Calculated properties

CSe$_{2}$ in P$\bar{3}$m1 by HISS+SOC (remark: doubtful: it includes the strain energy of another functional's geometry) => E − E(P42/mnm) 997.9 meV atom⁻¹